Calculated properties

Calculations on Al5P2As2Sb in Cm with WC (remark: doubtful) yield a CBM effective mass of 0.32 m_0.

Calculations on AgAlCd2S4 in I-42m with r2SCAN-L yield a CBM effective mass of 0.20 m_0.

With r2SCAN, we obtain for MgP2Pb in I-42d a CBM effective mass of 0.10 m_0.

Calculations on CdMg4Te8Zn3 in C2 with r2SCAN+D3(BJ) yield a CBM effective mass of 0.16 m_0.

With PBEsol, we obtain for Cu2O4ScY in P-3m1 a CBM effective mass of 0.87 m_0.

With r2SCAN, we obtain for CsCuS in Cmcm a CBM effective mass of 0.38 m_0.

Calculations on SrCu2Se2 in P-3m1 with HSE06 yield a CBM effective mass of 0.15 m_0.

With r2SCAN+D3(BJ), we obtain for a two-dimensional (2D) nanosheet of 1T-hafnium(IV) selenide in P-3m1 (2-layer slab) a CBM effective mass of 0.38 m_0.